Relaxed structures from a DFT study of these cases:
- an O vacancy with added 2 H near the interface of SiO2 on the polar faces of GaN
- an O vacancy near the interface of SiO2 on the polar faces of GaN

They can include metastable forms and reference structures, such as a clean host or a free molecule. Learned potentials proposed many of the starting structures, and made any amorphous part.

A periodic cell (Ga79H8N75O72Si33, charge +4), relaxed in r2SCAN:
267
Lattice="11.4786 0 0 -0.4415 11.4701 0 0.483 -0.349 25.1699" pbc="T T T"
N 2.305 8.862 0.433
N 8.459 7.22 0.513
N 4.599 11.134 0.608
N 9.388 4.202 0.705
N 6.255 4.908 0.745
N 3.231 5.75 0.723
N 0.121 6.496 0.718
N 5.409 8.034 0.684
N 10.712 9.578 0.835
N 1.894 0.477 0.854
N 10.32 1.201 0.905
N 7.205 1.946 0.89
N 1.016 3.486 0.859
N 7.726 10.375 0.852
N 4.113 2.738 0.957
Ga 10.255 7.75 1.248
Ga 4.072 9.367 1.21
Ga 3.721 0.899 1.347
Ga 8.025 5.455 1.268
Ga 1.88 7.081 1.258
Ga 7.202 8.568 1.316
Ga 1.032 10.106 1.316
Ga 6.766 0.134 1.381
Ga 8.987 2.451 1.428
Ga 2.767 4.015 1.438
Ga 11.128 4.76 1.363
Ga 5.003 6.231 1.373
Ga 0.567 1.721 1.496
Ga 5.887 3.207 1.509
Ga 9.459 10.908 1.493
N 4.107 9.332 3.223
N 6.771 0.137 3.347
N 3.695 0.905 3.334
N 11.165 4.74 3.332
N 8.079 5.508 3.262
N 5.006 6.271 3.318
N 1.915 7.062 3.253
N 10.268 7.79 3.252
N 7.208 8.55 3.28
N 1.038 10.084 3.289
N 0.599 1.693 3.426
N 8.972 2.451 3.388
N 5.891 3.204 3.429
N 2.786 3.994 3.377
N 9.435 10.86 3.424
Ga 0.143 6.538 3.907
Ga 8.526 7.272 3.94
Ga 5.437 8.065 3.922
Ga 2.369 8.828 3.933
Ga 1.931 0.39 3.967
Ga 10.308 1.181 4.031
Ga 7.215 1.911 4.011
Ga 4.111 2.69 3.996
Ga 1.019 3.485 4.002
Ga 9.396 4.248 3.97
Ga 6.338 5.006 3.98
Ga 3.236 5.789 3.95
Ga 10.761 9.552 3.951
Ga 7.657 10.325 3.972
Ga 4.567 11.091 3.957
N 1.92 0.396 5.931
N 4.116 2.706 5.947
N 1.026 3.475 5.942
N 9.399 4.248 5.927
N 6.337 5.011 5.931
N 3.258 5.785 5.906
N 0.16 6.539 5.892
N 8.531 7.284 5.908
N 5.457 8.063 5.899
N 2.378 8.84 5.907
N 10.771 9.572 5.914
N 7.666 10.332 5.931
N 4.578 11.101 5.925
N 10.315 1.175 5.983
N 7.212 1.926 5.951
Ga 3.686 0.909 6.544
Ga 2.79 4.006 6.536
Ga 11.17 4.751 6.528
Ga 1.934 7.057 6.52
Ga 10.291 7.804 6.537
Ga 6.788 0.141 6.575
Ga 0.615 1.686 6.577
Ga 8.97 2.458 6.567
Ga 5.895 3.227 6.561
Ga 8.083 5.518 6.603
Ga 5.022 6.288 6.567
Ga 7.216 8.562 6.58
Ga 4.146 9.326 6.568
Ga 1.039 10.095 6.571
Ga 9.435 10.838 6.562
N 6.811 0.142 8.531
N 3.69 0.915 8.496
N 8.971 2.442 8.507
N 5.897 3.228 8.51
N 2.779 4.021 8.479
N 11.172 4.74 8.481
N 5.046 6.282 8.54
N 1.97 7.067 8.489
N 10.292 7.804 8.497
N 7.236 8.563 8.548
N 9.465 10.825 8.52
N 0.641 1.688 8.557
N 8.079 5.504 8.573
N 4.174 9.326 8.552
N 1.05 10.103 8.571
Ga 0.173 6.535 8.993
Ga 10.307 1.164 9.081
Ga 4.107 2.732 9.062
Ga 1.034 3.509 9.137
Ga 3.292 5.76 9.133
Ga 2.402 8.85 9.119
Ga 4.595 11.146 9.124
Ga 1.968 0.411 9.187
Ga 7.204 1.94 9.163
Ga 9.414 4.211 9.156
Ga 6.313 4.98 9.248
Ga 8.542 7.285 9.209
Ga 5.505 8.038 9.225
Ga 10.763 9.548 9.203
Ga 7.706 10.343 9.203
N 4.038 2.78 10.944
N 0.257 6.543 10.903
N 10.333 1.162 11.002
N 7.171 1.944 11.117
N 9.415 4.181 11.102
N 3.296 5.776 11.11
N 4.572 11.182 11.076
N 0.986 3.517 11.152
N 8.547 7.258 11.185
N 5.526 8.055 11.242
N 2.448 8.861 11.193
N 10.814 9.469 11.216
N 7.775 10.362 11.151
N 1.99 0.424 11.304
N 6.253 4.956 11.261
Ga 1.982 7.043 11.396
Ga 0.577 1.695 11.494
Ga 11.14 4.842 11.65
Ga 4.257 9.402 11.581
Ga 8.969 2.391 11.735
Ga 10.354 7.604 11.711
Ga 6.837 0.155 11.772
Ga 3.824 1.071 11.755
Ga 5.77 3.119 11.755
Ga 2.79 4 11.802
Ga 8.055 5.438 11.775
Ga 1.074 10.069 11.809
Ga 9.55 10.869 11.774
Ga 7.311 8.608 11.927
Ga 4.993 6.284 11.982
O 10.688 6.047 13.092
O 4.895 1.978 13.196
H 2.781 3.943 13.318
O 10.736 -0.147 13.438
O 8.832 1.72 13.406
O 5.971 10.929 13.373
O 8.218 5.262 13.549
O 7.428 8.802 13.735
O 4.737 6.372 13.778
O 1.078 9.799 13.75
H 0.281 10.342 14.009
Si 9.63 5.519 14.262
Si 9.656 0.712 14.365
Si 6.902 10.161 14.474
O 2.905 7.966 14.675
Si 4.942 2.37 14.817
O 6.019 3.603 14.819
O 10.164 4.131 14.86
H 0.41 7.651 14.911
O 8.175 11.077 14.935
Si 1.477 8.646 15.003
H 3.505 10.683 15.03
Si 3.805 6.604 15.074
O 2.706 5.396 15.233
O 3.482 2.849 15.32
O 9.62 6.736 15.316
O 10.474 1.56 15.472
O 5.421 1.111 15.698
O 0.941 3.333 15.664
O 5.861 10.024 15.715
Si 10.835 3.088 15.912
Si 2.425 3.932 15.916
O 7.278 5.865 15.964
Si 4.588 11.009 15.976
Si 6.703 4.332 16.115
O 1.436 9.523 16.335
Si 8.453 6.921 16.421
O 4.599 6.809 16.495
O 8.139 8.507 16.596
O 7.83 3.325 16.665
O 10.413 9.891 16.838
O 5.502 4.472 17.198
O 10.268 3.315 17.424
O 2.541 4.113 17.488
Si 8.92 9.645 17.469
O 4.059 10.805 17.484
Si 0.37 9.598 17.573
O 7.971 10.935 17.663
Si 5.159 5.946 17.807
O 9.02 6.46 17.859
Si 8.734 3.193 18.017
O 0.415 8.158 18.316
O 6.504 6.42 18.628
O 0.818 10.799 18.56
O 8.474 1.801 18.773
Si 2.655 4.865 18.901
O 3.97 5.817 18.884
Si 4.758 -0.164 19.005
Si 7.893 0.308 18.964
Si 8.032 5.954 19.045
O 9.303 9.199 18.986
O 6.3 0.284 19.104
O 8.264 4.346 19.065
O 1.368 5.801 19.184
O 3.87 1.17 19.264
Si 0.9 7.288 19.603
O 2.807 3.662 19.95
O 3.932 10.078 20.021
Si 1.085 -0.137 20.098
O 1.529 1.405 20.307
Si 3.005 2.102 20.271
O 2.175 8.047 20.251
Si 9.317 10.099 20.347
O 8.034 11.073 20.312
O 8.495 6.601 20.447
O 10.587 11.086 20.508
O 11.141 7.131 20.65
Si 2.778 9.382 20.932
O 1.586 10.467 21.084
Si 9.67 7.357 21.27
O 9.345 8.937 21.459
O 3.848 2.17 21.66
O 5.451 0.115 22.304
O 3.212 8.963 22.46
Si 4.773 1.5 22.761
O 9.624 6.756 22.808
O 5.682 8.975 23.404
O 5.968 2.315 23.526
O 4.929 4.484 23.493
O 11.072 4.58 23.537
O 1.117 7.638 23.507
O 9.754 2.221 23.646
O 8.386 4.437 23.629
O 2.322 5.015 23.581
O 1.127 1.21 23.747
O 6.956 6.548 23.665
O 7.782 -0.232 23.82
O 4.277 6.899 23.784
Si 2.266 8.709 23.768
O 9.913 10.643 23.832
Ga 5.597 10.714 23.783
O 3.72 0.955 23.927
Ga 0.758 5.895 23.906
Si 8.517 7.051 23.935
O 8.262 8.636 23.854
O 1.589 10.19 23.901
Si 9.802 3.768 24.041
Ga 6.633 4.101 23.953
Ga 10.857 0.89 24.079
Si 3.763 5.383 24.096
Si 5.727 7.569 24.078
Si 8.443 10.173 24.242
Si 2.298 0.268 24.257
H 7.687 1.558 25.033
H 1.504 3.089 25.003
H 11.141 9.352 24.987
H 4.671 2.414 25.11

A periodic cell (Ga79H8N75O72Si33, charge +2), relaxed in r2SCAN:
267
Lattice="11.4786 0 0 -0.4415 11.4701 0 0.483 -0.349 25.1699" pbc="T T T"
N 2.296 8.859 0.447
N 8.454 7.214 0.522
N 4.592 11.132 0.598
N 9.382 4.195 0.703
N 6.249 4.898 0.748
N 3.222 5.748 0.721
N 0.115 6.491 0.727
N 5.407 8.033 0.686
N 10.708 9.578 0.832
N 7.72 10.374 0.849
N 1.888 0.476 0.856
N 10.316 1.2 0.908
N 7.199 1.941 0.895
N 1.011 3.482 0.853
N 4.113 2.738 0.971
Ga 4.072 9.367 1.213
Ga 3.72 0.899 1.347
Ga 8.015 5.443 1.27
Ga 1.879 7.073 1.266
Ga 10.252 7.749 1.254
Ga 7.196 8.567 1.325
Ga 1.025 10.106 1.325
Ga 6.756 0.131 1.38
Ga 8.979 2.444 1.434
Ga 2.765 4.011 1.435
Ga 11.121 4.75 1.366
Ga 4.999 6.221 1.366
Ga 0.563 1.719 1.502
Ga 5.885 3.202 1.522
Ga 9.454 10.904 1.496
N 10.258 7.793 3.25
N 4.099 9.335 3.22
N 6.761 0.138 3.347
N 3.687 0.906 3.336
N 11.153 4.738 3.329
N 8.069 5.509 3.262
N 4.997 6.274 3.312
N 1.905 7.064 3.251
N 7.198 8.553 3.282
N 1.028 10.088 3.29
N 0.59 1.695 3.428
N 8.962 2.451 3.392
N 5.882 3.206 3.44
N 2.774 3.995 3.373
N 9.426 10.863 3.424
Ga 3.226 5.792 3.934
Ga 0.128 6.54 3.893
Ga 8.514 7.275 3.93
Ga 5.423 8.067 3.912
Ga 2.358 8.832 3.92
Ga 10.747 9.556 3.944
Ga 4.556 11.095 3.949
Ga 1.92 0.395 3.959
Ga 10.296 1.186 4.022
Ga 7.204 1.916 4.006
Ga 4.097 2.698 3.987
Ga 1.008 3.491 3.994
Ga 9.382 4.252 3.962
Ga 6.326 5.014 3.972
Ga 7.645 10.331 3.964
N 1.911 0.4 5.929
N 4.105 2.713 5.946
N 1.016 3.48 5.938
N 9.386 4.251 5.924
N 6.325 5.017 5.929
N 3.248 5.788 5.887
N 0.145 6.541 5.876
N 8.522 7.288 5.904
N 5.447 8.067 5.896
N 2.37 8.844 5.894
N 10.761 9.574 5.91
N 7.658 10.337 5.93
N 4.57 11.104 5.926
N 10.304 1.177 5.981
N 7.202 1.929 5.954
Ga 3.68 0.914 6.521
Ga 5.888 3.231 6.542
Ga 2.781 4.018 6.521
Ga 11.159 4.755 6.511
Ga 1.924 7.054 6.491
Ga 10.286 7.802 6.521
Ga 1.034 10.091 6.549
Ga 9.43 10.838 6.545
Ga 6.783 0.142 6.558
Ga 0.606 1.691 6.554
Ga 8.964 2.461 6.551
Ga 8.074 5.52 6.585
Ga 5.005 6.288 6.551
Ga 7.21 8.562 6.558
Ga 4.134 9.325 6.555
N 1.952 7.065 8.437
N 6.804 0.148 8.527
N 3.686 0.927 8.486
N 0.628 1.695 8.549
N 8.963 2.447 8.501
N 5.889 3.238 8.504
N 2.768 4.043 8.469
N 11.155 4.746 8.465
N 5.02 6.287 8.527
N 10.285 7.808 8.487
N 7.231 8.571 8.538
N 9.456 10.83 8.516
N 8.066 5.512 8.566
N 4.156 9.327 8.553
N 1.043 10.101 8.555
Ga 4.09 2.757 9.027
Ga 0.181 6.542 8.992
Ga 1.957 0.412 9.13
Ga 10.294 1.169 9.06
Ga 7.197 1.95 9.137
Ga 1.024 3.527 9.102
Ga 9.402 4.221 9.136
Ga 2.371 8.808 9.117
Ga 4.585 11.152 9.088
Ga 6.294 5 9.218
Ga 3.249 5.8 9.156
Ga 8.538 7.291 9.184
Ga 5.498 8.034 9.18
Ga 10.758 9.551 9.171
Ga 7.697 10.349 9.182
N 4.029 2.797 10.919
N 0.251 6.54 10.87
N 10.327 1.163 10.995
N 7.165 1.952 11.108
N 0.98 3.531 11.127
N 9.393 4.184 11.095
N 3.258 5.817 11.094
N 2.42 8.837 11.126
N 7.768 10.375 11.147
N 4.572 11.182 11.069
N 6.238 4.979 11.25
N 8.54 7.272 11.177
N 5.523 8.06 11.218
N 10.82 9.481 11.22
N 1.983 0.438 11.273
Ga 0.578 1.716 11.43
Ga 4.201 9.373 11.427
Ga 11.13 4.863 11.6
Ga 6.824 0.159 11.734
Ga 3.805 1.081 11.681
Ga 8.966 2.395 11.715
Ga 5.765 3.143 11.68
Ga 10.369 7.596 11.655
Ga 1.103 10.07 11.711
Ga 2.781 4.049 11.761
Ga 8.045 5.45 11.756
Ga 1.913 7.017 11.776
Ga 9.56 10.871 11.758
Ga 4.943 6.297 11.945
Ga 7.3 8.613 11.883
O 10.65 6.012 13.081
O 4.846 2.001 13.186
H 2.763 3.971 13.286
H 1.664 7.044 13.287
O 10.741 -0.178 13.448
O 8.883 1.75 13.413
O 6.021 11.123 13.43
O 8.165 5.308 13.549
O 7.398 8.876 13.704
O 4.726 6.444 13.781
O 1.324 9.944 13.812
H 0.471 10.38 14.077
Si 9.593 5.53 14.24
Si 9.698 0.726 14.353
Si 6.942 10.248 14.42
Si 4.873 2.417 14.765
O 6.018 3.566 14.873
O 10.063 4.141 14.907
O 3.094 8.119 14.955
O 8.2 11.12 14.988
Si 3.887 6.644 15.132
Si 2.273 9.445 15.123
H 3.398 10.55 15.131
O 3.441 2.906 15.31
O 2.746 5.486 15.309
O 9.618 6.747 15.314
O 10.537 1.574 15.457
O 5.248 1.097 15.672
O 0.912 3.455 15.65
O 5.868 10.044 15.687
Si 10.822 3.118 15.902
Si 2.407 4.009 15.919
O 7.333 5.782 16.03
Si 4.744 11.06 16.143
Si 6.724 4.266 16.17
O 1.422 9.68 16.408
O 4.72 6.777 16.542
Si 8.486 6.879 16.452
O 7.816 3.215 16.712
O 8.126 8.459 16.658
O 10.388 9.884 16.847
O 5.534 4.412 17.264
O 10.278 3.283 17.436
O 2.548 4.092 17.499
Si 8.906 9.619 17.499
O 4.081 10.778 17.545
Si 0.324 9.626 17.623
O 7.914 10.883 17.7
Si 5.204 5.895 17.861
O 9.065 6.426 17.889
Si 8.759 3.139 18.045
O 0.441 8.169 18.309
O 0.737 10.832 18.615
O 6.544 6.37 18.679
O 8.519 1.748 18.816
Si 2.658 4.843 18.914
O 3.987 5.782 18.905
Si 7.898 0.274 19.015
O 9.345 9.222 19.013
Si 4.755 -0.175 19.114
O 6.295 0.289 19.12
O 8.295 4.302 19.079
Si 8.078 5.913 19.076
O 1.374 5.795 19.159
O 3.847 1.141 19.305
Si 0.912 7.279 19.602
O 2.784 3.639 19.96
O 3.933 10.026 20.04
Si 1.07 -0.137 20.176
O 2.198 8.019 20.234
O 1.551 1.389 20.405
Si 3.024 2.1 20.352
Si 9.329 10.087 20.402
O 8.016 11.024 20.353
O 8.535 6.564 20.468
O 11.155 7.121 20.643
O 10.569 11.107 20.59
Si 2.78 9.335 20.976
O 1.578 10.411 21.088
Si 9.697 7.324 21.311
O 9.369 8.904 21.476
O 3.932 2.209 21.674
O 5.335 0.053 22.312
O 3.21 8.898 22.471
Si 4.822 1.489 22.808
O 9.631 6.732 22.831
O 5.712 8.965 23.39
O 4.916 4.473 23.504
O 11.061 4.589 23.535
O 1.096 7.651 23.526
O 6.044 2.244 23.564
O 9.775 2.226 23.62
O 8.363 4.416 23.637
O 2.324 5.046 23.561
O 1.119 1.184 23.724
O 6.959 6.561 23.659
O 7.786 -0.25 23.791
O 4.267 6.916 23.806
Si 2.273 8.692 23.805
O 9.909 10.648 23.819
Ga 5.597 10.708 23.761
Ga 0.757 5.894 23.936
O 8.307 8.631 23.85
O 1.649 10.201 23.883
O 3.697 1.039 23.953
Si 9.791 3.767 24.046
Ga 6.602 4.013 23.966
Si 8.512 7.044 23.959
Ga 10.854 0.891 24.102
Si 3.774 5.386 24.091
Si 5.726 7.569 24.083
Si 8.443 10.17 24.247
Si 2.31 0.282 24.266
H 7.657 1.563 25.039
H 1.502 3.081 24.999
H 11.136 9.349 24.985
H 4.677 2.415 25.125

A periodic cell (Ga79H8N75O72Si33, charge +2), relaxed in r2SCAN:
267
Lattice="11.4786 0 0 -0.4415 11.4701 0 0.483 -0.349 25.1699" pbc="T T T"
N 2.293 8.867 0.439
N 8.45 7.221 0.524
N 4.587 11.137 0.601
N 9.376 4.202 0.708
N 6.243 4.904 0.748
N 3.216 5.755 0.723
N 0.11 6.499 0.727
N 5.404 8.036 0.688
N 10.703 9.584 0.831
N 7.715 10.377 0.848
N 1.882 0.482 0.852
N 10.308 1.207 0.908
N 7.193 1.947 0.896
N 1.005 3.49 0.856
N 4.106 2.746 0.971
Ga 4.065 9.371 1.207
Ga 3.714 0.906 1.34
Ga 8.008 5.45 1.267
Ga 1.873 7.083 1.261
Ga 10.246 7.755 1.252
Ga 7.191 8.572 1.322
Ga 1.023 10.111 1.315
Ga 6.752 0.136 1.376
Ga 8.972 2.45 1.433
Ga 2.758 4.018 1.436
Ga 11.115 4.758 1.364
Ga 4.993 6.225 1.366
Ga 0.556 1.725 1.496
Ga 5.878 3.208 1.52
Ga 9.448 10.91 1.492
N 4.09 9.339 3.221
N 6.753 0.143 3.346
N 3.677 0.913 3.331
N 11.145 4.744 3.332
N 8.06 5.514 3.264
N 4.986 6.276 3.317
N 1.896 7.068 3.255
N 10.249 7.796 3.252
N 7.19 8.557 3.282
N 1.019 10.092 3.287
N 0.58 1.7 3.424
N 8.952 2.457 3.394
N 5.872 3.211 3.44
N 2.765 4 3.378
N 9.417 10.868 3.422
Ga 3.216 5.795 3.938
Ga 0.119 6.545 3.895
Ga 8.504 7.28 3.929
Ga 5.415 8.071 3.906
Ga 2.348 8.837 3.919
Ga 10.738 9.562 3.937
Ga 4.546 11.102 3.942
Ga 1.911 0.402 3.951
Ga 10.287 1.19 4.02
Ga 7.194 1.92 4.005
Ga 4.088 2.7 3.986
Ga 0.998 3.494 3.991
Ga 9.372 4.257 3.96
Ga 6.317 5.016 3.971
Ga 7.636 10.336 3.962
N 1.899 0.406 5.92
N 4.093 2.712 5.948
N 1.002 3.481 5.939
N 9.374 4.256 5.925
N 6.315 5.018 5.932
N 3.236 5.788 5.903
N 0.133 6.543 5.89
N 8.508 7.29 5.906
N 5.437 8.068 5.892
N 2.356 8.845 5.902
N 10.745 9.578 5.904
N 7.644 10.34 5.929
N 4.556 11.112 5.919
N 10.292 1.181 5.981
N 7.187 1.934 5.953
Ga 3.663 0.913 6.528
Ga 8.949 2.464 6.546
Ga 5.873 3.232 6.546
Ga 2.767 4.008 6.52
Ga 11.147 4.751 6.511
Ga 5.002 6.292 6.545
Ga 1.91 7.056 6.493
Ga 10.269 7.812 6.519
Ga 4.129 9.333 6.539
Ga 1.014 10.104 6.539
Ga 9.416 10.842 6.544
Ga 6.768 0.147 6.556
Ga 0.595 1.689 6.557
Ga 8.063 5.523 6.587
Ga 7.197 8.566 6.558
N 6.785 0.152 8.523
N 3.661 0.921 8.493
N 0.615 1.692 8.547
N 8.942 2.456 8.494
N 5.867 3.24 8.511
N 2.749 4.023 8.476
N 11.142 4.738 8.475
N 5.018 6.289 8.533
N 1.937 7.063 8.47
N 10.264 7.817 8.492
N 7.211 8.571 8.539
N 4.154 9.337 8.531
N 1.018 10.117 8.536
N 9.442 10.831 8.513
N 8.052 5.515 8.573
Ga 4.076 2.738 9.048
Ga 0.134 6.537 8.96
Ga 10.277 1.178 9.051
Ga 7.181 1.952 9.139
Ga 1.002 3.507 9.124
Ga 9.383 4.22 9.142
Ga 3.263 5.765 9.102
Ga 2.366 8.86 9.055
Ga 4.57 11.157 9.097
Ga 1.934 0.411 9.174
Ga 6.288 4.993 9.231
Ga 8.514 7.296 9.192
Ga 5.478 8.048 9.188
Ga 10.749 9.563 9.19
Ga 7.68 10.354 9.176
N 4.007 2.784 10.942
N 0.207 6.54 10.88
N 10.288 1.18 10.969
N 7.144 1.955 11.1
N 9.378 4.196 11.099
N 3.259 5.784 11.099
N 2.398 8.865 11.063
N 7.741 10.373 11.13
N 4.544 11.184 11.072
N 0.952 3.51 11.156
N 8.517 7.273 11.185
N 5.492 8.068 11.229
N 10.803 9.485 11.225
N 1.956 0.422 11.299
N 6.222 4.974 11.276
Ga 1.937 7.063 11.305
Ga 0.533 1.677 11.499
Ga 4.175 9.392 11.479
Ga 11.11 4.844 11.632
Ga 6.806 0.162 11.736
Ga 3.78 1.067 11.726
Ga 8.94 2.399 11.721
Ga 5.746 3.125 11.723
Ga 10.33 7.632 11.674
Ga 9.524 10.882 11.739
Ga 2.751 4.006 11.785
Ga 8.035 5.452 11.775
Ga 4.95 6.307 11.944
Ga 7.28 8.63 11.902
Ga 1.065 10.066 11.887
O 10.7 6.034 13.103
O 4.894 2.023 13.203
H 2.762 3.987 13.309
O 10.696 -0.06 13.361
O 8.826 1.834 13.438
O 6.007 11.088 13.407
O 8.212 5.312 13.562
O 1.611 9.64 13.597
O 7.391 8.867 13.713
O 4.624 6.517 13.769
Si 9.659 0.765 14.327
Si 9.632 5.541 14.264
Si 6.917 10.242 14.446
Si 4.959 2.399 14.808
H 0.662 7.603 14.79
O 6.02 3.644 14.879
O 10.14 4.169 14.929
Si 1.506 8.791 14.932
O 8.198 11.126 14.946
H 3.53 10.747 15.093
Si 3.929 6.499 15.198
O 3.491 2.852 15.32
O 2.748 5.401 15.297
O 9.632 6.76 15.33
O 3.091 8.057 15.303
O 10.5 1.58 15.453
O 5.46 1.177 15.735
O 0.947 3.373 15.674
O 5.878 10.063 15.701
Si 10.842 3.094 15.918
Si 2.438 3.911 15.942
H 3.505 8.564 16.026
Si 4.642 11.082 16
O 7.352 5.772 16.052
Si 6.774 4.244 16.195
O 1.339 9.617 16.287
Si 8.497 6.878 16.471
O 4.77 6.655 16.579
O 7.893 3.208 16.696
O 8.1 8.441 16.665
O 10.344 9.88 16.876
O 5.619 4.338 17.339
O 10.327 3.267 17.458
O 2.604 4.07 17.509
Si 8.868 9.605 17.516
O 4.125 10.811 17.505
Si 0.323 9.63 17.568
O 7.894 10.875 17.715
Si 5.264 5.805 17.939
O 9.094 6.42 17.899
Si 8.803 3.114 18.053
O 0.441 8.187 18.308
O 0.783 10.834 18.546
O 6.585 6.335 18.734
O 8.547 1.732 18.825
Si 2.665 4.823 18.928
Si 4.763 -0.154 19.047
Si 7.887 0.271 19.029
O 4.024 5.726 18.953
O 9.275 9.161 19.025
O 8.348 4.284 19.086
O 1.396 5.807 19.11
Si 8.135 5.892 19.1
O 6.296 0.327 19.174
O 3.848 1.165 19.27
Si 0.938 7.289 19.581
O 2.734 3.629 19.983
O 3.925 10.061 20.009
Si 1.078 -0.162 20.112
O 2.248 8.002 20.196
Si 3.02 2.082 20.335
O 1.556 1.356 20.39
Si 9.321 10.066 20.384
O 8.014 11.012 20.365
O 8.593 6.541 20.49
O 10.568 11.088 20.495
O 11.205 7.117 20.654
Si 2.793 9.34 20.936
O 1.545 10.364 21.046
Si 9.746 7.327 21.321
O 9.416 8.905 21.484
O 3.929 2.201 21.66
O 5.321 0.051 22.324
O 3.207 8.904 22.444
Si 4.817 1.494 22.801
O 9.661 6.744 22.85
O 5.709 8.971 23.398
O 4.912 4.479 23.509
O 11.065 4.585 23.544
O 1.095 7.661 23.523
O 9.761 2.232 23.628
O 6.042 2.251 23.555
O 8.362 4.43 23.642
O 2.319 5.056 23.564
O 1.111 1.196 23.73
O 6.964 6.569 23.657
O 7.782 -0.242 23.799
O 4.266 6.923 23.805
O 8.306 8.637 23.845
Si 2.275 8.704 23.78
Ga 5.594 10.714 23.763
O 9.907 10.654 23.821
Ga 0.751 5.905 23.93
O 1.657 10.215 23.87
O 3.69 1.062 23.955
Si 9.787 3.773 24.049
Ga 6.599 4.017 23.96
Si 8.518 7.051 23.955
Ga 10.847 0.898 24.099
Si 3.769 5.394 24.091
Si 5.727 7.572 24.082
Si 8.439 10.175 24.244
Si 2.308 0.295 24.26
H 7.651 1.569 25.039
H 1.496 3.092 25.001
H 11.129 9.353 24.983
H 4.666 2.426 25.125
